DFT results

According to PBE+D3(BJ), the tantalum niobium vanadium selenide TaNbV2Se10 (space group Cm) has an average nearest-neighbor distance around Ta (CN = 5) of 2.519 Å and an average nearest-neighbor distance around Nb (CN = 5) of 2.527 Å.
At the GGA-PBEsol level, TaSbNbVO10 (space group Pm) shows an average nearest-neighbor distance around Ta (CN = 5) of 1.922 Å and an average nearest-neighbor distance around Sb (CN = 5) of 1.950 Å.
According to GGA-PBEsol, the aluminum tantalum niobium oxide Al2TaNbO8 (space group Cm) has an average nearest-neighbor distance around Ta (CN = 5) of 1.949 Å and an average nearest-neighbor distance around Nb (CN = 5) of 1.938 Å.
According to r²SCAN, the tantalum niobium vanadium oxide Ta2NbVO10 (space group Pm) has an average nearest-neighbor distance around Ta (CN = 5) of 1.929 Å and an average nearest-neighbor distance around V (CN = 5) of 1.811 Å.
According to LDA, NbTaLi8K2O10 (space group P1) (remark: doubtful) has an average nearest-neighbor distance around Ta (CN = 5) of 1.946 Å.